Calculated properties

SeICl (P1) was studied in HSE06+D3(BJ), where its calculated energy band gap equals 1.75 eV.
Within r²SCAN, HgCd3O4 (Pmmm, #47) (+3% uniaxial strain along [010], other dimensions held) (remark: without LO-TO splitting) is found to have a highest phonon wavenumber at q = 0 (without LO–TO splitting) of 402 1/cm.
beta-Al2TiO5 (Cmcm) (-1.2% uniaxial strain along [010]) was studied in r²SCAN, where its ε(0) equals 14.0.
Within LDA, Bi3O4I (P4/mmm, #123) is found to have a formation energy of -1.46 eV atom⁻¹.
Within AM05, Cs3AuO (P63/mmc, #194) (remark: doubtful: it includes the strain energy of another functional's geometry) is found to have a formation energy of -0.68 eV atom⁻¹.
CdTi4SnC2 (P-6m2, #187) was studied in PET-OMat-S (machine-learned potential), where its formation energy equals -0.67 eV atom⁻¹.
Pb4Si3C (P3m1, #156) was studied in GGA-PBEsol, where its bulk modulus B equals 52 GPa.
MgZnSi2Sb3P (P1, #1) (+1.6% uniaxial strain along [001]) was studied in revTPSS, where its calculated energy band gap equals 0.72 eV.
Within rev-vdW-DF2, V2Pd (Fmmm, #69) is found to have a mean atomic volume of 13.7 A^3/atom.
MgCd2ZnO4 (P3m1, #156) was studied in r²SCAN, where its mean atomic volume equals 14.0 A^3/atom.
Within GGA-PBEsol, CsLiAu2F8 (Imm2, #44) is found to have a mean atomic volume of 18.0 A^3/atom.
HfTiZn2 (Fm-3m, #225) was studied in r²SCAN, where its a equals 6.410 Å, its crystal density equals 9.006 g/cm³ and its average nearest-neighbor distance ⟨d_NN⟩ equals 2.776 Å.
Within HSE, Mg5TiAl2 (C222, #21) is found to have a DOS near E_F (about ±0.2 eV) of 0.379 states/eV per atom, a degree of spin polarisation around E_F of -22.33 % and a maximum atom-resolved spin moment of 1.652 μ_B.
MoPdGeSi (Pmn21, #31) was studied in r²SCAN, where its mean atomic volume equals 15.2 A^3/atom.
In2AlGaN3P (Cm) was studied in LDA, where its DOS near E_F (about ±0.2 eV) equals 0.096 states/eV per atom.
FeIr7 (Fm-3m) was studied in HSE (remark: not the ground state), where its degree of spin polarisation around E_F equals -1.94 %, its polycrystalline shear modulus in the Voigt-Reuss-Hill approximation equals 226.3 GPa, its aggregate Young's modulus Y (VRH) equals 561.0 GPa, its elastic stiffness coefficient c11 equals 587.6 GPa, its elastic stiffness coefficient c12 equals 245.2 GPa and its elastic stiffness coefficient c44 equals 272.7 GPa.